r2SCAN predicts that tetragonal In1 Rb1 S2 (space group I4/mcm) has a computed direct band gap of 2.69 eV.
HSE06 gives rhombohedral O3 Rb1 Y1 Zn1 (space group R3m) a computed direct band gap of 3.95 eV, a density of 5.20 g cm⁻³ and a formation energy with respect to competing phases of 39 meV atom⁻¹.
HSE06 gives tetragonal Ce2 Lu2 O7 (space group P4̄m2) a computed direct band gap of 3.47 eV.
HSE06 gives orthorhombic I1 In1 Te1 (space group Pmn2₁) a computed direct band gap of 2.31 eV.
r2SCAN predicts that tetragonal Ba2 Bi1 F1 (space group P4/nmm) has a computed direct band gap of 0.53 eV.
HSE06 predicts that NaBeN (space group P63/mmc) has a computed direct band gap of 2.34 eV.
r2SCAN gives tetragonal C4 N4 Pt1 Sr1 (space group I4₁/a) a computed direct band gap of 4.32 eV.
HSE06 gives CsCuBeS2 (space group Cmme) a computed direct band gap of 2.88 eV.
HSE06 predicts that monoclinic B2 Bi1 Lu1 O6 (space group P2₁/m) has a computed direct band gap of 5.08 eV.
r2SCAN+rVV10 gives cubic F6 Ho1 Na1 Rb2 (space group Fm3̄m) (remark: 4f levels left out) a computed direct band gap of 7.62 eV.
r2SCAN gives monoclinic F4 Li1 Mn1 (space group P2₁/c) a computed direct band gap of 1.77 eV.
In experiments on ZnSiP2 (I-42d), the smallest direct gap is 2.96 eV (298 K) and the density is 3.39 g/cm³ (X-ray). HSEsol predicts that chalcopyrite zinc silicon phosphide (space group I4̄2d) has a computed direct band gap of 1.87 eV, a density of 3.46 g cm⁻³ and a formation energy with respect to competing phases of -151 meV atom⁻¹.